Calculated properties

r2SCAN predicts that the P-Sc pair (PC–ScSi) in 4H-carborundum (4H structure, net charge 0, at the C position with 4 Si atoms 1.89 Å away and the Si position with 4 C atoms 1.88 to 1.89 Å away) (remark: such values missed their lab check) has an initial-state chemical shift of the C 1s binding energy with respect to the defect-free host, averaged over 3 atoms located 2.4 Å from the center of the defect of -1.00 eV, an initial-state chemical shift of the Si 2p binding energy with respect to the defect-free host, averaged over 3 atoms located 2.8 Å from the center of the defect of 0.01 eV, an initial-state chemical shift of the C 1s binding energy with respect to the defect-free host, averaged over 4 atoms located 3.4 Å from the center of the defect of 0.06 eV, an initial-state ΔBE(C 1s) vs. defect-free crystal (single atom at r = 3.6 Å from defect center) of 0.75 eV, an initial-state chemical shift of the Si 2p binding energy with respect to the defect-free host, averaged over 3 atoms located 3.6 Å from the center of the defect of -0.07 eV and an initial-state ΔBE(Si 2p) vs. defect-free crystal (single atom at r = 4.5 Å from defect center) of 0.24 eV.